DFT results

[r²SCAN] CaYCu3 (Cmcm): electrons per atom (filled shells, Y 4d) = 2.2, band centre from the Fermi level (filled shells, Y 4d) = -2.36 eV, electrons per atom (filled shells, Cu 3d) = 9.8, band centre from the Fermi level (filled shells, Cu 3d) = -3.20 eV
[r²SCAN] monoclinic Ca2O8Rh3 (C2/m, No. 12): electrons per atom (filled shells, Rh 4d) = 7.0, band centre from the valence band top (filled shells, Rh 4d) = -3.18 eV, electrons per atom (filled shells, O 2p) = 4.9, band centre from the valence band top (filled shells, O 2p) = -3.72 eV
[r²SCAN] rhombohedral CFLa2 (R-3m, No. 166): electrons per atom (filled shells, F 2p) = 5.5, band centre from the Fermi level (filled shells, F 2p) = -7.82 eV
[r²SCAN] tetragonal Ac2N4Pu (I4/mmm, No. 139): electrons per atom (filled shells, Ac 6d) = 1.2, band centre from the Fermi level (filled shells, Ac 6d) = -3.01 eV, electrons per atom (filled shells, Ac 5f) = 0.4, band centre from the Fermi level (filled shells, Ac 5f) = -2.65 eV, electrons per atom (filled shells, Pu 6d) = 1.7, band centre from the Fermi level (filled shells, Pu 6d) = -3.94 eV
[r²SCAN] orthorhombic CeLiSi2 (Pnma, No. 62): electrons per atom (filled shells, Ce 5d) = 2.3, band centre from the Fermi level (filled shells, Ce 5d) = -2.50 eV, electrons per atom (filled shells, Ce 4f) = 1.1, band centre from the Fermi level (filled shells, Ce 4f) = -0.37 eV, electrons per atom (filled shells, Si 3p) = 3.0, band centre from the Fermi level (filled shells, Si 3p) = -2.97 eV
[r²SCAN] tetragonal AlMg4Y5 (P4/mmm, No. 123): electrons per atom (filled shells, Y 4d) = 2.4, band centre from the Fermi level (filled shells, Y 4d) = -1.21 eV, electrons per atom (filled shells, Al 3p) = 2.4, band centre from the Fermi level (filled shells, Al 3p) = -1.87 eV
[r²SCAN+rVV10] triclinic C7H9LiO9S (P-1, No. 2): electrons per atom (filled shells, H 1s) = 0.4, band centre from the valence band top (filled shells, H 1s) = -7.77 eV, electrons per atom (filled shells, C 2p) = 2.4, band centre from the valence band top (filled shells, C 2p) = -5.51 eV, electrons per atom (filled shells, O 2p) = 4.8, band centre from the valence band top (filled shells, O 2p) = -4.98 eV
[r²SCAN] orthorhombic AlCsF6Zn (Imma, No. 74): electrons per atom (filled shells, F 2p) = 5.7, band centre from the valence band top (filled shells, F 2p) = -3.03 eV
[r²SCAN] elpasolite Cs2F6LuNa: electrons per atom (filled shells, F 2p) = 5.7, band centre from the valence band top (filled shells, F 2p) = -1.73 eV
[r²SCAN] triclinic Ir7PtRh2 (P-1, No. 2): electrons per atom (filled shells, Rh 4d) = 8.2, band centre from the Fermi level (filled shells, Rh 4d) = -3.37 eV, electrons per atom (filled shells, Ir 5d) = 7.8, band centre from the Fermi level (filled shells, Ir 5d) = -3.84 eV, electrons per atom (filled shells, Pt 5d) = 8.8, band centre from the Fermi level (filled shells, Pt 5d) = -4.41 eV
[r²SCAN+rVV10] monoclinic C7H6N2S3 (P21/c, No. 14): electrons per atom (filled shells, C 2p) = 2.6, band centre from the valence band top (filled shells, C 2p) = -6.07 eV, electrons per atom (filled shells, H 1s) = 0.5, band centre from the valence band top (filled shells, H 1s) = -7.60 eV, electrons per atom (filled shells, N 2p) = 4.1, band centre from the valence band top (filled shells, N 2p) = -6.09 eV
[r²SCAN+U+rVV10] KCuMnCl5 (C2/c): electrons per atom (filled shells, Cl 3p) = 5.6, band centre from the valence band top (filled shells, Cl 3p) = -2.77 eV
[r²SCAN] tetragonal As2IrLaPd (P4/nmm, No. 129): electrons per atom (filled shells, Pd 4d) = 9.3, band centre from the Fermi level (filled shells, Pd 4d) = -3.08 eV, electrons per atom (filled shells, As 4s) = 1.5, band centre from the Fermi level (filled shells, As 4s) = -11.81 eV, electrons per atom (filled shells, As 4p) = 3.5, band centre from the Fermi level (filled shells, As 4p) = -4.14 eV
[r²SCAN] Na3AlF6 (Immm): electrons per atom (filled shells, Al 3p) = 0.5, band centre from the valence band top (filled shells, Al 3p) = -2.77 eV, electrons per atom (filled shells, F 2p) = 5.7, band centre from the valence band top (filled shells, F 2p) = -1.47 eV
[r²SCAN+U] trigonal AcO6PuZn (P312, No. 149): electrons per atom (filled shells, Pu 6d) = 1.6, band centre from the valence band top (filled shells, Pu 6d) = -3.64 eV, electrons per atom (filled shells, Pu 5f) = 4.7, band centre from the valence band top (filled shells, Pu 5f) = -2.02 eV, electrons per atom (filled shells, O 2p) = 4.6, band centre from the valence band top (filled shells, O 2p) = -2.21 eV
[r²SCAN] La3PdAg2In3 (P-62m): electrons per atom (filled shells, Ag 4d) = 9.7, band centre from the Fermi level (filled shells, Ag 4d) = -5.35 eV, electrons per atom (filled shells, In 5s) = 1.2, band centre from the Fermi level (filled shells, In 5s) = -5.52 eV, electrons per atom (filled shells, In 5p) = 2.2, band centre from the Fermi level (filled shells, In 5p) = -2.02 eV